| Compound | Symmetry | System | experiment | Functional | Remark | Result |
|---|---|---|---|---|---|---|
| Cs3La3Te2S4 | P1 | - | - | GGA-PBEsol | - | ΔEf -1.72 eV atom⁻¹ |
| TiZr3Cu2 | P4mm | - | - | r2SCAN+D3(BJ) | - | electronic density of states near the Fermi level (within about 0.4 eV) 0.701 states/eV per atom |
| CdSiP2 | I-42d | at 2 GPa | CdSiP2 (I-42d) at ambient pressure: smallest direct gap = 2.71 eV (300 K, reflectance spectra) | GW (G₀W₀@HSE06) | - | calculated minimum direct energy gap 1.999 eV |
| Mn2SiSe4 | Cmmm | - | - | GGA-PBEsol | - | volume per atom 19.8 Å³/atom |
| BaCd2O3 | P-3m1 | on the lattice of SrCd2O3 | - | DD-r2SCANH | - | calculated minimum direct energy gap 3.126 eV |
| ordered CdS0.25Se0.75 | R3m | under biaxial strain of -2% in the (0001) plane | - | r2SCAN+D3(BJ) | - | E_strained − E_unstrained 6.161 meV atom⁻¹; mean in-plane stress (negative in compression) -1.805 GPa |
| CuPS4 | P-1 | - | - | PET-OMAD-S+D3(BJ) (machine-learned potential) | - | bulk modulus K 22 GPa |
| Ba2MgN6C6O6 | R-3 | - | - | HSE | without LO-TO splitting | ω_max(Γ) 1608 1/cm |
| ScZrRuPt | F-43m | -1% biaxial strain in the (001) plane | - | MS2 | - | volume per atom 17.4 Å³/atom |
| HfFePt2 | P4/mmm | - | - | GGA-PBEsol | doubtful: it relaxed to a cell whose proportions differ from the given one's by over 8% | net magnetization 0.47 μ_B/atom |
| t-Se | - | shear strain of +3.38% between the [0001] and [1-100] directions | - | r2SCAN+D3(BJ) | - | wavenumber of the lowest-lying optical phonon at the Brillouin zone centre (negative if imaginary) 106.6 1/cm |
| Sr4SnTe5 | I4/mmm | -1.5% uniaxial strain along [001] | - | WC | - | E_strained − E_unstrained 2.486 meV atom⁻¹; uniaxial stress (tension positive) -1.573 GPa |
| Li2SnGeSe2S2 | Cm | - | - | GGA-PBEsol | - | volume per atom 21.8 Å³/atom |
| Sc2O2Te | P-3m1 | - | - | GGA-PBEsol | without LO-TO splitting | ω_max(Γ) 469 1/cm |
| H5NBr2 | Imm2 | - | - | PET-MAD-S 1.6+D3(BJ) (machine-learned potential) | - | Hill shear modulus 4.90 GPa; Young's modulus (Voigt–Reuss–Hill average) 13.11 GPa; Poisson's ratio (Voigt–Reuss–Hill average) 0.337 |
| TaPdCu4 | F-43m | - | - | PBEsol+DMFT | - | maximum long-time d-shell magnetic moment in the paramagnetic phase 0.000 μB; largest instantaneous d-shell magnetic moment 0.752 μB; quasiparticle mass enhancement 1/Z 1.004 |
| Ti3S | R-3c | - | - | MACE-MPA-0 (machine-learned potential) | - | wavenumber of the lowest-lying optical phonon at the Brillouin zone centre (negative if imaginary) 76.51 1/cm |
| 3R-WS2 | R3m | +1.2% uniaxial strain along [1-100] | unstrained WS2 (3R, R3m): a = 3.16, c = 18.45 Å, density = 7.73 g/cm³ | rev-vdW-DF2 | - | cell parameter a 3.200 Å; cell parameter along the c axis 18.49 Å; density ρ 7.588 g/cm^3; mean nearest-neighbor separation 2.417 Å; shortest center-to-vertex distance in the S coordination polyhedron 2.417 Å; d_max from S to its first coordination shell 2.427 Å |
| ZrGeS2Se2 | P-3m1 | - | - | rVV10 | without LO-TO splitting | ω_max(Γ) 322 1/cm |
| SrPtWO6 | P312 | - | - | HSE | - | cell parameter a 5.229 Å; cell parameter along the c axis 5.351 Å; density ρ 7.372 g/cm^3; mean nearest-neighbor separation 1.996 Å |
| AuSb2 | Pnnm | in the PdSb2 lattice | - | HSE | without LO-TO splitting | ω_max(Γ) 198 1/cm |
| Pt2Si | I4/mmm | - | - | r²SCAN | - | electronic density of states near the Fermi level (within about 0.2 eV) 0.236 states/eV per atom; mean Fermi velocity ⟨vF⟩ 11.14 10⁵ m/s |
| ordered KAuSe0.5S0.5 | Pmc2_1 | - | - | HSE | - | calculated bandgap 2.92 eV |
| TiPtNiAl | F-43m | - | - | RPA@r2SCAN | - | ΔEf -0.78 eV atom⁻¹ |